{"formula": "Pr2Au3Sb", "sg": "Pmm2", "xc": "r²SCAN, for the best-conducting or the mean polarisation", "remark": "above a zero of ε1 at 1.63 eV that is too damped to count", "energy of the lowest-lying plasmon mode for the most conducting or the mean polarization [eV]": 12.25}
{"formula": "Fe3Ni2", "sg": "P4/mmm", "xc": "r²SCAN+rVV10, for the best-conducting or the mean polarisation", "remark": "above a zero of ε1 at 1.28 eV that is too damped to count", "energy of the lowest-lying plasmon mode for the most conducting or the mean polarization [eV]": 12.13}
{"formula": "molybdenum nickel silicide Mo12NiSi3", "sg": "Pmmm, No. 47", "xc": "r²SCAN+rVV10, for the best-conducting or the mean polarisation", "remark": "above a zero of ε1 at 1.35 eV that is too damped to count", "energy of the lowest-lying plasmon mode for the most conducting or the mean polarization [eV]": 23.26}
{"formula": "yttrium tantalum germanide YTaGe", "sg": "P4/nmm, No. 129", "case": "wavelength: 800, thickness: 10", "xc": "r²SCAN+rVV10, for the best-conducting or the mean polarisation", "remark": "above a zero of ε1 at 0.98 eV that is too damped to count", "energy of the lowest-lying plasmon mode for the most conducting or the mean polarization [eV]": 16.92}
{"formula": "palladium indium telluride Pd2InTe", "sg": "P-6m2, No. 187", "case": "wavelength: 633, thickness: 10", "xc": "PBEsol, for the best-conducting or the mean polarisation", "remark": "above a zero of ε1 at 1.63 eV that is too damped to count", "energy of the lowest-lying plasmon mode for the most conducting or the mean polarization [eV]": 13.89}
{"formula": "lead mercury sulfide PbHgS", "sg": "Cmme, No. 67", "xc": "r²SCAN+rVV10, for the best-conducting or the mean polarisation", "remark": "above a zero of ε1 at 1.15 eV that is too damped to count", "energy of the lowest-lying plasmon mode for the most conducting or the mean polarization [eV]": 12.01}